{"formula": "Zr2GeC MAX phase", "xc": "r2SCAN meta-GGA", "quadrupole coupling size (Ge) [MHz]": 103, "highest NQR line (Ge) [MHz]": 17.2, "field gradient Vzz (C) [×10²¹ V/m²]": 0.10, "field gradient's asymmetry (C)": 0.00}